Computed values

r2SCAN on r2SCAN+rVV10 geometries predicts that the reaction Si-O + HBr → Si-Br + H-O of one molecule with one Si-O bond in porous organosilica glass (SiCOH) with Me/Si = 2/3 (simulation cell: Si27C18O45H54) (at one 1.64 Å bond picked for a low transition state, with the attacked Si bonded to 3 O and 1 C, and the leaving O to 2 Si at an angle of 128° to the bond) (remark: the same calculation in r2SCAN+rVV10 missed its lab check on reaction energies; the glass is a bond-switching model) has an energy of reaction from the separated gas molecule and glass, negative when energetically favored of -0.02 eV.
r2SCAN+rVV10 gives the reaction O-H* + GaMe3 → O-GaMe2* + CH4 (GaMe3 = trimethylgallium) on a-SiO2 (4.1 OH/nm²) (1.45 nm² cell) (remark: one patch of a glass that a learned potential made; the slab has a lower form) a final-state (FS) bond length of the new Ga–O bond of 1.97 angstrom.
vdW-DF2 gives N2 adsorbed on W(110), with half a layer of O in threefold hollows (2×1) (coverage 0.88 per nm², intact) a shortest N(adsorbate)-W(surface) bond length of 2.24 angstrom.
r²SCAN predicts that a defect pair of a C-on-Si antisite and a missing Si atom in 4H-carborundum (4H polytype, charge -1, Cs symmetry, local vibrational mode: the highest of 3, mostly of atoms other than the defect's C, in a phonon gap) (remark: its lab check passed, but had no case like this; the ground state's spin is unsure) has a harmonic vibrational frequency of 701 cm^-1 and a harmonic wavenumber ν̃ with the defect's carbon-12 atom replaced by carbon-13 of 700 cm^-1.